Calculated properties

| crystal | space group | case | functional | remark | result |
|---|---|---|---|---|---|
| rhombohedral AlGa4In2Sb7 | R3m | +4.5% biaxial strain in the (11-20) plane | r²SCAN | - | ε_⊥ (normal to the (11-20) plane) -2.176 % |
| Hf4ZnIn3 | I4/mmm | - | GGA-PBEsol | - | heat of formation -0.22 eV per atom |
| tetragonal AlMo2Ni3 | P4/mmm | - | MACE-MPA-0 (machine-learned potential) | - | volume 12.7 Å3/atom |
| LiGaO2 | R-3m | - | optB88-vdW | doubtful | direction-averaged hole mass m_h (harmonic mean) 1.434 m0 |
| monoclinic ZnCuF5 | C2/m | - | GGA-PBEsol | - | calculated density 4.466 g cm⁻³; mean nearest-neighbour distance 1.875 Å; length of lattice vector a 9.337 Å; unit cell dimension b 3.685 Å; unit-cell edge length c 6.157 Å; angle β between the conventional lattice vectors a and c 128.2 deg |
| tetragonal Fe2WCSn | P4/mmm | +1% biaxial strain in the (001) plane | GGA-PBEsol | - | volume 12.9 Å3/atom |
| orthorhombic SnTi2PbO6 | Amm2 | -1.5% uniaxial strain along [100], other dimensions held | DD-r²SCANH | - | theoretical band gap 2.85 eV |
| Ti2WSi3C6 | P3m1 | - | PET-OMat-S (machine-learned potential) | - | lowest zone-center optical phonon frequency (negative if imaginary) 51.21 cm^-1 |